With PBE, we obtain for a two-dimensional crystal of ZrTaSe4 a lattice constant a of 3.627 Å, a lattice constant b of 6.311 Å, a mean distance to the nearest neighbour of 2.632 Å, a height between the outermost atoms of 3.279 Å and a mean distance from Zr to its 6 nearest neighbours of 2.690 Å. Calculations on Al substituting for Zn (Al_{Zn}) in ordered Cd0.5Zn0.5Te [P3m1, no. 156] (1/9 substitution) with HSE06 yield a net spin moment of the cell of 0.999 μB and a largest spin moment on one atom of 0.062 μB.